| Compound | Symmetry | System | Theory | Long-wave refractive index by independent particles | Long-wave birefringence by independent particles |
|---|---|---|---|---|---|
| Li7TaO6 | R3 | gap: HSE06, wavelength: 589, thickness: 500 | r2SCAN with independent particles and HSE06's gap, at long wavelengths | 1.787 | 0.032 |